Simulation summary

* alumina (Al2O3), recoiling Al atom, corundum structure, PKA coordinated by 6 O, 190-atom supercell at 0 K, recoil direction [0.57 0.43 -1 -0.31], 3° from the direction to a bonded neighbor, impact parameter 0.1 Å with the O atom 1.9 Å ahead, single trajectory, PKA energy 39.1 eV: r2SCAN molecular dynamics PKA displacement at t = 3.37 fs 0.55 Å, PKA displacement at t = 4.73 fs 0.74 Å, PKA displacement at t = 7.75 fs 0.99 Å, PKA displacement at t = 10.98 fs 1.09 Å, PKA displacement at t = 15.8 fs 1.15 Å, PKA displacement at t = 24.09 fs 1.13 Å